Compound	Case	Method	Remark	ΔE relative to the polar state [meV per 10-atom cell]
CuInP$_2$S$_6$-type CuYP$_2$S$_6$ monolayer	in a form with no polar shift, on its own relaxed lattice	LDA	not checked against measurements	131.63